Calculated properties

A neutral vacant Mn site (11-fold site) in Mn₆CaAs₄ in P6̄m2 (33 atoms/cell) was studied in BEEF-vdW (remark: not the ground state), where its density of electronic states g(E) within roughly 0.4 eV on either side of the Fermi level equals 0.740 states/eV per atom, its spin polarisation in the vicinity of the Fermi level equals -6.47 %, its total magnetization of the cell equals 48.32 μB and its largest local spin magnetic moment μ_spin equals 3.244 μB. Within PBEsol, Pt at the Pd position (next to 2 Bi, 2 Mn and 8 Pd) in BiPd₆Mn in P4/mmm (1/24 substitution) is found to have a density of electronic states g(E) within roughly 0.4 eV on either side of the Fermi level of 0.676 states/eV per atom, a spin polarisation in the vicinity of the Fermi level of 11.30 %, a total magnetization of the cell of 18.77 μB and a largest local spin magnetic moment μ_spin of 3.993 μB. NiFe₃Mn₃ in R3m was studied in r2SCAN (remark: doubtful: the cell may not be fully relaxed), where its density of electronic states g(E) within roughly 0.4 eV on either side of the Fermi level equals 0.974 states/eV per atom, its spin polarisation in the vicinity of the Fermi level equals -11.43 % and its largest local spin magnetic moment μ_spin equals 3.542 μB. Ge at the Al position (4-fold site) in Al₃GaCu₄Y₂ in C222 (1/9 substitution) was studied in r2SCAN, where its density of electronic states g(E) within roughly 0.4 eV on either side of the Fermi level equals 0.434 states/eV per atom. Within HSE06, Sb substituting for Mo in VMoO5 in P4/n (1 in 4) is found to have a density of electronic states g(E) within roughly 0.4 eV on either side of the Fermi level of 0.138 states/eV per atom, a spin polarisation in the vicinity of the Fermi level of 100 %, a total magnetization of the cell of 3 μB and a largest local spin magnetic moment μ_spin of 0.572 μB. Pt substituting for Pd (10-fold site) in Pd2GeSi in P4mm (1 in 16) was studied in PBEsol, where its density of electronic states g(E) within roughly 0.4 eV on either side of the Fermi level equals 0.270 states/eV per atom. V substituting for Nb in Ti3NbN4 in Pm-3m (1 in 4) was studied in r2SCAN+D3(BJ), where its density of electronic states g(E) within roughly 0.4 eV on either side of the Fermi level equals 0.456 states/eV per atom. Ti₉Ge₂Te₁₆ in R3m (large pair separation) was studied in r2SCAN, where its density of electronic states g(E) within roughly 0.4 eV on either side of the Fermi level equals 0.485 states/eV per atom. Within r2SCAN, Pd₃PtNi₄Ge₂Ti₂ in I4mm (remark: doubtful: the average over energy may be far from the value at the Fermi level itself, and can even change the other way) is found to have a density of electronic states g(E) within roughly 0.4 eV on either side of the Fermi level of 0.499 states/eV per atom. Within HSE06, Pd substituting for Ni (site 3 of 3) in LaY2Ni9 in C2/m (1 in 27) is found to have a density of electronic states g(E) within roughly 0.4 eV on either side of the Fermi level of 0.548 states/eV per atom. Within HSEsol, Co₂VTa₃ in Fmm2 is found to have a density of electronic states g(E) within roughly 0.4 eV on either side of the Fermi level of 0.626 states/eV per atom and an energy of mixing ΔE_mix (reference states: Ta₂Co and V₂Co, both in space group I4/mcm) of 34.92 meV per atom. Vanadium at the Hf position (next to 5 Hf, 4 Rh and 4 Zr) in ordered Hf₁.₅Zr₀.₅Rh in P4mm (1/12 substitution) was studied in GAM, where its density of electronic states g(E) within roughly 0.4 eV on either side of the Fermi level equals 0.814 states/eV per atom. Within optB88-vdW, In₃La₁₂Mg in P4/mmm is found to have a density of electronic states g(E) within roughly 0.4 eV on either side of the Fermi level of 1.370 states/eV per atom. Neutral Ru on the Ga site in Ga₂Ru₂YB in P4/mmm (24 atoms/cell) was studied in OFR2, where its density of electronic states g(E) within roughly 0.4 eV on either side of the Fermi level equals 0.482 states/eV per atom. A neutral vacant Ge site (site 2 of 3) in Nb₃Ti₃Ge₄ in Amm2 (40 atoms/cell) was studied in EV93, where its density of electronic states g(E) within roughly 0.4 eV on either side of the Fermi level equals 0.535 states/eV per atom. Heusler InPd₂Er was studied in PBEsol, where its density of electronic states g(E) within roughly 0.4 eV on either side of the Fermi level equals 1.606 states/eV per atom, its spin polarisation in the vicinity of the Fermi level equals -68.74 % and its largest local spin magnetic moment μ_spin equals 2.621 μB.